Computed values

According to LC-ωPBE-D3(BJ)/SMD//B3LYP-D4, the formation of Ga(OH)$_{2}$(NH$_{2}$)(H$_{2}$O) and GaF(OH)$_{2}$(H$_{2}$O) from H$_{2}$O and Ga(OH)$_{2}$(NHGaF(OH)(H$_{2}$O))(H$_{2}$O) in aqueous solution (1 M undissociated species in pure water, implicit solvent only) (remark: checked against only a few measurements) has a Gibbs free energy of reaction at 25 °C of -1.0 kJ mol⁻¹.
At the r²SCAN+rVV10 level, (Sr, W)-codoped t-Hf$_{0.5}$Zr$_{0.5}$O$_{2}$ (P42/nmc) with dopants on 3.12% and 3.12% of cation sites, respectively (fully relaxed Hf$_{15}$Zr$_{15}$SrWO$_{64}$ supercell, one special quasi-random structure) shows a mean Bader charge on Sr atoms of 1.59 e, a mean Bader charge on Hf atoms of 2.74 e, a mean Bader charge on Zr atoms of 2.70 e, a mean Bader charge on W atoms of 3.08 e and a mean Bader charge on O atoms of -1.35 e.
According to RPBE//rev-vdW-DF2, CH$_{3}$O adsorbed on Ir(111) precovered with 1.9 hfac per nm² (1.61 nm² cell, hfac: hexafluoroacetylacetonate) (remark: the same calculation in rev-vdW-DF2 missed its lab check on clean surfaces; the clean surface's cell may differ in width) has a coverage-induced change in adsorption energy from the clean surface (positive if weaker) of 0.11 eV.
At the rev-vdW-DF2//r²SCAN+rVV10 level, the reaction O-BCl2* + H2O → O-BCl(OH)* + HCl (co-reactant's ligand exchange; following O-H* + BCl3 → O-BCl2* + HCl; the grafted B is bonded to one O of the surface) on hydroxylated α-Al$_{2}$O$_{3}$(0001), with 15.3 bridging OH per nm² (1.37 nm² supercell) (remark: r2SCAN+rVV10 missed its lab check on barriers; a lower path may exist) shows an E$_{act}$ (adsorbed reactants → TS) of 0.43 eV, a ΔE‡ relative to separated reactants of -0.23 eV, a reverse barrier from the adsorbed products of 0.79 eV and a maximum rise in energy from any state to a later one on the full reaction and desorption profile of 0.44 eV.
At the PBE0-D3(BJ)//ωB97X-D3(BJ) level, the reactant complex of the gas-phase protolysis Ru(NH2)Cl3 + NH3 → Ru(NH2)2Cl2 + HCl (singlet) (remark: not checked against measurements) shows a relative enthalpy at 298 K (vs. separated reactants) of -132.5 kJ mol⁻¹.
According to RPBE//r²SCAN+rVV10, the etch step *Zr + *NH2 + HF(g) → *Zr-F + NH3(g) (HF turning NH2 into NH3; once the site has reacted with 2 HF) on clean ZrN(100) slab (1.36 nm² surface cell) (remark: not checked against measurements; other bonds change too) has an energy of the separated products relative to the separated reactants, at the most favourable site found of -0.81 eV.
At the r²SCAN+rVV10 with spin–orbit coupling level, an adatom of In on free-standing monolayer 1T-ZrS2 (remark: a shallow level, mostly set by the cell's size; depends on the cell's size; such values missed their lab check) shows an E(+1/0) - E$_{VBM}$ of 1.28 eV, an E$_{CBM}$ - E(+1/0) of 0.21 eV and a defect level ε(+1/0) with respect to the vacuum level of -5.48 eV.
At the r2SCAN level, the vacancy-B pair ($\mathrm{V_{Si}}$–$\mathrm{B_{C}}$) in 4H-carborundum (space group P6$_{3}$mc) (at the h site of C and the k site of Si, spin moment 1 μB in charge state -2 and 0 μB in charge state -3) (remark: the same atoms are lower as another defect; such energies were too low in their lab check) shows a vertical excitation energy from the defect level to the CBM, initial charge state -3 of 0.58 eV, a vertical emission energy for radiative capture of a hole by the defect in charge state -3 of 2.03 eV and a vertical photoionisation energy for hole release from charge state -2 of 2.59 eV.
At the unimolecular rate theory on PBE0-D3(BJ) level, gaseous Pt(PF3)4 (10 Pa in 100 Pa of N2) (remark: the same calculation in ωB97M-V missed its lab check on main-group rates) shows a log10 of an upper bound on the total one-step unimolecular decomposition rate in s⁻¹ at 100 °C of 3.3.
According to optB86b-vdW on r²SCAN geometries, a substitutional Ga impurity in aluminium (space group Fm-3m) (remark: not checked against measurements) has a solution energy of Ga relative to bulk Ga of 0.13 eV.
According to DD-r²SCAN + one-dimensional multiphonon theory with HSE06 coupling, the vacancy-Hf pair ($\mathrm{V_{N}}$–$\mathrm{Hf_{Si}}$) in β-trisilicon tetranitride (N site in a shell of 3 Si, mean radius 1.73 Å, charge states -1 and -2 with net moments of 0 μB and 1 μB respectively, the -2 state being metastable) (remark: other routes probably dominate; such values missed their lab check badly, and real capture can be far faster) has a direct MPE electron capture cross section at 300 K (initial charge -1) of 1.2e-22 cm².
According to DD-PBE0 on HSE06 geometries, Os at the Hf position in monoclinic hafnium dioxide (charge -1, spin 1/2, about C1 symmetry, nucleus: Os with 6 O at 2.01 to 2.21 Å, part of the defect and with the most spin) (remark: transition-metal guests' couplings missed their lab check; much of the isotropic part may be the PAW potential's error; the PAW potential made test molecules' isotropic parts too large; the orbital term is left out, and may be large; the isotropic part lacks core polarization) has a ¹⁸⁹Os HFC constant a$_{iso}$ of -280 MHz.
At the ωB97M-V/C-PCM//B3LYP-D4 level, rupture of the silicon–oxygen bond of the low-k organosilicate model compound Si(CH$_{3}$)$_{2}$(OH)-OSi(OH)$_{3}$ by the HF$_{2}$⁻ anion in an aqueous medium (associative attack at 1 molar etchant, with 3 more water molecules included explicitly) (remark: this method missed its lab check) shows a complexation free energy at 25 °C (reactant complex minus separated reactants) of -2.9 kJ mol⁻¹, a Gibbs free energy of the first transition state (Si-F bond formation) relative to the separated reactants at 25 °C of 60.9 kJ mol⁻¹, a G(adduct intermediate) − G(separated reactants) at 25 °C of 48.6 kJ mol⁻¹ and a relative free energy of the product complex (PC) at 25 °C, with the sum of the isolated reactants set to zero of 7.3 kJ mol⁻¹.
According to HSE06 on r²SCAN+rVV10 geometries, a 6-layer stack of BN in Ab Ca Bc Ca Ab Bc stacking (sites lettered from the bottom, anions in capitals) (remark: not checked against measurements) has a VBM weight on layer 6 from the bottom of 0.00 %, a vacuum-aligned CBM at M (top-side vacuum reference) of -0.870 eV, a contribution of layer 1 from the bottom to the conduction band minimum of 2 %, a contribution of layer 2 from the bottom to the conduction band minimum of 3 %, a contribution of layer 3 from the bottom to the conduction band minimum of 10 % and a contribution of layer 4 from the bottom to the conduction band minimum of 22 %.
According to PBEsol on r²SCAN+rVV10 geometries, a shorted capacitor of polar (Pca21) ZrO2 (111) between Ru(0001) electrodes (6 cation planes thick, hcp Ru strained to fit the film, abrupt single-domain model, polarization counted from cubic fluorite, polarized from bottom to top, with one O vacancy just under cation plane 2 from the bottom (by its place in the cubic fluorite), on a site that is threefold in the bulk, one per 46 Å², neutral cell) (remark: not checked against measurements; includes a local reversal of the film's polarization; the defect may be spread over several sites; includes a slide or shear of the stack) has a VFE (uncorrected, relative to O$_{2}$ at 0 K) of 4.59 eV.
At the optB86b-vdW on r²SCAN geometries level, vacancy-assisted Cd migration in molybdenum monophosphide (space group P-6m2) (on the P sublattice, in a pair with one P vacancy) (remark: the same calculation in r2SCAN missed its lab check) shows an extrinsic diffusion activation energy (fixed vacancy concentration) of 1.76 eV.
At the r²SCAN+rVV10 level, a 2-atom Ir cluster on bare NiSi(010), in the setting Pnma, whose b is the shortest axis (lowest form found, including any reaction with the surface) (remark: may include a change of the surface itself; it reacts with the surface, and a lower structure may well be missing; the thin slab distorts; the surface is metastable, as it has a lower form) shows a sum of the Bader charges of the cluster atoms of -3.34 e.
According to r²SCAN+rVV10 with HSE06 band edges, Ge on Se's site in orthorhombic Sb2Se3 (space group Pnma) (on the 4c site with 3 Sb neighbours at a mean 2.87 Å, with the pure elements as reservoirs) (remark: not checked against measurements) has a midgap formation energy of 1.59 eV and a defect charge state q (E$_{F}$ at midgap) of 0.00 e.
According to ωB97M-V//r²SCAN+rVV10, SiMe3Cl adsorbed on Si(100)-(2×1), with one Br on each dimer atom (adsorbed without dissociation, 0.85/nm²) (remark: not checked against measurements) has an adsorption energy (negative if bound) of -0.39 eV.
At the HSE06 level, Co at the Al position in wurtzite aluminium nitride (space group P6$_{3}$mc) (charge +1, spin 5/2, about C3v symmetry, nucleus: Al with 4 N at 1.88 to 1.92 Å, 3.1 Å from the atom with the most spin, mean of 3 alike) (remark: the isotropic part lacks core polarization) shows a smallest-magnitude principal value of the ²⁷Al hyperfine tensor of -1.07 MHz, a principal ²⁷Al hyperfine coupling of second-largest magnitude of 1.22 MHz and a ²⁷Al principal hyperfine constant A$_{ii}$ (largest in magnitude) of -1.57 MHz.
According to HSE06, the Y-P pair ($\mathrm{Y_{Ge}}$–$\mathrm{P_{Ge}}$) in α-quartz germanium oxide (charge +1, spin 1/2, about C1 symmetry, nucleus: Ge with 4 O at 1.73 to 1.81 Å, 1.81 Å from the atom with the most spin) (remark: a lower, rearranged state exists) has a germanium-73 quadrupole coupling constant (QCC) of -21.3 MHz, an asymmetry parameter of the electric-field-gradient (EFG) tensor of 0.69, a net spin within the atom's Voronoi cell of -0.008 electrons, a s-projected spin magnetization within the atom's PAW sphere of -0.006 electrons, a local p-channel spin population (PAW-sphere projection) of -0.014 electrons and a d contribution to the site's PAW-sphere spin magnetisation of 0.005 electrons.
According to ωB97M-V/SMD//B3LYP-D4 with no outer waters, WO(OH)3(H2O)2 + C2H5NO2 = WO(C2H4NO2)(OH)2(H2O) + 2 H2O (aqueous) (ligand, in any protonation state: glycinate) (remark: not checked against measurements, and ωB97M-V/SMD's mean absolute error on binding constants is 9.3 log units) has a base-10 logarithm of the equilibrium constant at 25 °C of 5.9 and a standard Gibbs free energy of reaction at 25 °C of -33.6 kJ mol⁻¹.
At the RPBE level, Mo substituted on the Co sublattice at the Si-terminated CoSi$_{2}$(111) ‖ Ta-terminated WC-type TaN(0001) coincidence interface (1 solute per 0.86 nm², 7:12 surface unit cell match, twist angle 10.9°, TaN strain -2.2% and -2.2%) (remark: the same calculation in r2SCAN missed its lab check; an idealized interface, with no sites tried inside the TaN; the conductor would break within itself first) shows a Rice-Wang change in work of separation per solute atom, solute on the TaN fracture surface (negative if embrittling) of 2.07 eV.
According to HSE06, Bi at the Zn position in wurtzite zinc(II) oxide (charge +2, spin 1/2, about C3v symmetry, nucleus: O with 3 Zn at 2.05 to 2.08 Å and 1 Bi at 2.10 Å, with the most spin, mean of 3 alike) has an isotropic ¹⁷O HFCC of -64.0 MHz, an electron–nuclear dipolar coupling constant T for ¹⁷O (A∥ = A$_{iso}$ + 2T) of -34.2 MHz, a ¹⁷O quadrupolar coupling constant C$_{Q}$ of -4.36 MHz, an asymmetry parameter of the electric-field-gradient (EFG) tensor of 0.09, a net spin within the atom's Voronoi cell of 0.194 electrons and a s-projected spin magnetization within the atom's PAW sphere of 0.009 electrons.
At the ωB97M-V/C-PCM//B3LYP-D4 level, the aqueous cleavage of the Ti-O bond of Ti(OSiH3)2(OH)-OSiH3 (a cluster model of a silicate of Ti) by HF2⁻ (3 further explicit waters, etchant at 1 mol/L, a path on which the metal first binds the new group) (remark: this method missed its lab check; no saddle was found, so a constrained structure stands in for it; includes the metal's uptake of water; the metal may hold too few waters; forms with a further bridge, which can be much lower, were left out) shows a ΔG(isolated reactants → Ti–O cleavage TS4) at 25 °C of -4.0 kJ mol⁻¹.
At the r2SCAN level, the H-N pair ($\mathrm{H_{i}}$–$\mathrm{N_{O}}$) in beta-gallia (space group C2/m) (O site in a shell of 3 Ga, mean radius 1.87 Å, charge states +2 and +1 with net moments of 0 μB and 1 μB respectively, the +1 state being metastable) (remark: one charge is never the lowest (negative U); the pair isn't bound at some charges; from an extrapolated curve; such values missed their lab check) shows a lattice relaxation energy in charge state +2, starting from the relaxed structure of charge state +1 of 1.58 eV, a HR factor, q = +2, starting at the q = +1 geometry of 22, a lattice relaxation energy in charge state +1, starting from the relaxed structure of charge state +2 of 3.61 eV and a HR factor, q = +1, starting at the q = +2 geometry of 100.
According to ωB97X-D3(BJ), the gas-phase abstraction Rh(EtCp)(cod) + CH3 → Rh(cyclo[CH2CH2CHCHCH2CHCHCH])(EtCp) + CH4 (cod: 1,5-cyclooctadiene) has a length of the reacting C–H bond in the first reactant of 1.10 Å, a MBO of the reacting C–H bond in reactant 1 of 0.93, a Hirshfeld charge of Rh in the first reactant of 0.35 e and a q$_{Hirshfeld}$(C) at the reaction site in the first reactant of -0.08 e.
At the HSE06 ΔSCF on r²SCAN geometries level, a Ga atom (with a share of the trapped electrons; neighbours O at 1.94, 2.00, 2.01 and 2.20 Å; nearest metal Ga at 2.54 Å; 3.38 Å from the defect) at interstitial H (charge -1; as a hydroxyl; nearest metals Ga at 2.4 Å, Ga at 2.5 Å, Ga at 2.5 Å, Ga at 2.7 Å and Ga at 2.8 Å) in amorphous In-Ga oxide (In:Ga = 1:5) (remark: not checked against measurements; a learned potential made the glass; metals trap two of the electrons, and in HSE06 such forms are almost never as stable as charge +1; without the cell's charged background, about 0.2 eV higher per unit of positive charge) shows a XPS chemical shift ΔE$_{b}$ of the Ga 2p level relative to its mean in the defect-free film of -0.28 eV.
At the r²SCAN with half a core hole level, an O atom (neighbours Zn at 1.93 Å (which has 4 O), In at 2.05 Å (5 O), In at 2.13 Å (6 O); 3.23 Å from the defect) at an O vacancy (charge +2; the missing O was bonded to 3 Zn; nearest metals Zn at 2.1 Å, Zn at 2.2 Å, Zn at 2.8 Å, Zn at 2.8 Å and Zn at 3.2 Å) in amorphous indium-zinc oxide (1:2 In:Zn) (remark: such values missed their lab check; a learned potential made the glass) shows an O K-edge XAS onset shift vs. the same atom in the defect-free structure of -0.35 eV and an O K-edge XANES centroid shift (same atom, with defect minus without) of -0.03 eV.
According to rev-vdW-DF2, the reaction Pt(CH3)3(Cp)* → Pt(CH2)(CH3)2(Cp)* + H* on Si-terminated PtSi(011) (axes b < a < c) precovered with 3.8 CH3 per nm² (1.58 nm² cell) (remark: this method missed its lab check on clean surfaces' barriers) has a forward activation barrier from the adsorbed reactant of 2.10 eV and a transition-state energy relative to the gas-phase reactant of 0.53 eV.
At the PBEsol level, tantalum diffusion in bulk face-centered cubic rhodium (remark: the same calculation in r2SCAN missed its lab check) shows an E$_{m}$(Ta_Rh–V_Rh) of 2.12 eV.
According to rev-vdW-DF2, the band of the Mo-Cl stretch of Cl bonded to Mo (one mode per cell) at the reacting site after the step MoO2Cl2 → MoO2Cl* + Cl* on ZrO$_{2}$(-111) (monoclinic, clean surface) (cell area 1.3 nm²) (remark: such values missed their lab check in r2SCAN+rVV10; the product may have lower forms) has a wave number (harmonic) of 399 cm^-1.